DFT results

r2SCAN gives AlGaInSb3 (Cm, monoclinic) (uniaxially strained by +3% along [001]) (remark: without LO-TO splitting) a highest phonon wavenumber at q = 0 (without LO–TO splitting) of 307 cm⁻¹. PBEsol gives AuNb8Ni3 (C2/m, monoclinic) (remark: without LO-TO splitting) a highest phonon wavenumber at q = 0 (without LO–TO splitting) of 260 cm⁻¹. rVV10 predicts that MoNbS6W (Cm, monoclinic) (remark: without LO-TO splitting) has a highest phonon wavenumber at q = 0 (without LO–TO splitting) of 393 cm⁻¹. PET-OMAD-S (machine-learned potential) predicts that Ca5Cd4Pd (P4/mmm, tetragonal) (remark: without LO-TO splitting) has a highest phonon wavenumber at q = 0 (without LO–TO splitting) of 214 cm⁻¹. PET-OMat-S (machine-learned potential) predicts that CoMn2Pb (F-43m, cubic) (remark: without LO-TO splitting) has a highest phonon wavenumber at q = 0 (without LO–TO splitting) of 206 cm⁻¹. PET-OMat-S (machine-learned potential) predicts that C5MoTa3V (Cm, monoclinic) (remark: without LO-TO splitting) has a highest phonon wavenumber at q = 0 (without LO–TO splitting) of 683 cm⁻¹. MACE-MPA-0 (machine-learned potential) predicts that Cu2FePd (I-4m2, tetragonal) (remark: without LO-TO splitting) has a highest phonon wavenumber at q = 0 (without LO–TO splitting) of 224 cm⁻¹. PET-OMat-S (machine-learned potential) predicts that B7N2P5 (I-4m2, tetragonal) (remark: without LO-TO splitting) has a highest phonon wavenumber at q = 0 (without LO–TO splitting) of 892 cm⁻¹. PBEsol predicts that MgLi2SiS4 (I-42m) (remark: without LO-TO splitting) has a highest phonon wavenumber at q = 0 (without LO–TO splitting) of 526 cm⁻¹. PBEsol gives F2HTl (P63/mmc, hexagonal) (remark: without LO-TO splitting) a highest phonon wavenumber at q = 0 (without LO–TO splitting) of 2007 cm⁻¹. PBEsol predicts that Zr3NbMg2C2 (P3m1) (remark: without LO-TO splitting) has a highest phonon wavenumber at q = 0 (without LO–TO splitting) of 604 cm⁻¹. PET-OMat-S (machine-learned potential) gives GeRuSi (Pnma, orthorhombic) (remark: without LO-TO splitting) a highest phonon wavenumber at q = 0 (without LO–TO splitting) of 397 cm⁻¹. PET-OMat-S (machine-learned potential) gives TaNb2CrN4 (R3m) (remark: without LO-TO splitting) a highest phonon wavenumber at q = 0 (without LO–TO splitting) of 613 cm⁻¹. PET-MAD-S 1.6 (machine-learned potential) predicts that PbPo (F-43m) (remark: without LO-TO splitting) has a highest phonon wavenumber at q = 0 (without LO–TO splitting) of 89 cm⁻¹. MACE-MPA-0 (machine-learned potential) gives Cu2F8NiSr (P2/m, monoclinic) (remark: not the ground state; doubtful; without LO-TO splitting) a highest phonon wavenumber at q = 0 (without LO–TO splitting) of 452 cm⁻¹. PET-OMat-S (machine-learned potential) gives NiRh4Ti3 (P4/mmm, tetragonal) (remark: without LO-TO splitting) a highest phonon wavenumber at q = 0 (without LO–TO splitting) of 298 cm⁻¹. SevenNet-0 (machine-learned potential) predicts that AgAs2La2O (C2/m, monoclinic) (remark: doubtful: it relaxed to a cell whose proportions differ from the given one's by over 8%; without LO-TO splitting) has a highest phonon wavenumber at q = 0 (without LO–TO splitting) of 357 cm⁻¹. PBEsol predicts that C2PtU2 (I4/mmm, tetragonal) (remark: without LO-TO splitting) has a highest phonon wavenumber at q = 0 (without LO–TO splitting) of 633 cm⁻¹. PBEsol gives La4OTl2 (I4/mmm, tetragonal) (remark: without LO-TO splitting) a highest phonon wavenumber at q = 0 (without LO–TO splitting) of 346 cm⁻¹. PET-OMat-S (machine-learned potential) gives Al2MgPt5 (I4/mmm, tetragonal) (remark: without LO-TO splitting) a highest phonon wavenumber at q = 0 (without LO–TO splitting) of 352 cm⁻¹. GFN1-xTB (tight binding) gives BiGa3N4 (Pmm2) (remark: without LO-TO splitting) a highest phonon wavenumber at q = 0 (without LO–TO splitting) of 515 cm⁻¹. SevenNet-l3i5 (machine-learned potential) gives Ca3Ag4In2 (C2/m) (remark: without LO-TO splitting) a highest phonon wavenumber at q = 0 (without LO–TO splitting) of 172 cm⁻¹. PET-MAD-S 1.6 (machine-learned potential) predicts that SrCa2MoN4 (Pmn21) (remark: without LO-TO splitting) has a highest phonon wavenumber at q = 0 (without LO–TO splitting) of 843 cm⁻¹. PBEsol gives NbO4Sc (Cmmm, orthorhombic) (uniaxially strained by +0.8% along [100]) (remark: without LO-TO splitting) a highest phonon wavenumber at q = 0 (without LO–TO splitting) of 784 cm⁻¹.